First-principles data

## near-interfacial V_O in model 2 of an amorphous SiO₂/InGaZnO₄ bilayer, both layers amorphous, 5.4 Å into the amorphous SiO2 from interface 1, total charge 0, reaction: Si-Si + H2O → Si-OH + H-Si
RPBE results
remark: one path at one site in one model; may include a change elsewhere in the stack; not checked against measurements
energy of the reaction-path starting point relative to the neutral site and H₂O at infinite separation: -0.05 eV
ΔETS vs. neutral site + H₂O(g): 2.13 eV
EFS − E(site⁰) − E(H₂O, gas): 0.14 eV